cubic CoAlSi (space group F-43m), neutral antisite aluminum on the silicon sublattice, 24-atom cell, from the pure elements by rev-vdW-DF2 (remark: doubtful: it includes the strain energy of another functional's geometry) -> E_form 0.39 eV